{"formula": "ordered GeSe0.25S0.75", "sg": "P-1", "case": "tin incorporated on the selenium sublattice (Sn(Se)), ordered phase of the alloy", "xc": "DD-RSH-CAM", "remark": "this charge state isn't settled", "Sn–Ge nearest-neighbour bond length for charge +4 [Å]": 2.74, "displacement of Sn from the lattice site in charge state +4 [Å]": 1.78, "Sn–Ge nearest-neighbour bond length for charge 0 [Å]": 2.69, "displacement of Sn from the lattice site in charge state 0 [Å]": 0.20, "Sn–Ge nearest-neighbour bond length for charge -2 [Å]": 2.66, "displacement of Sn from the lattice site in charge state -2 [Å]": 0.10}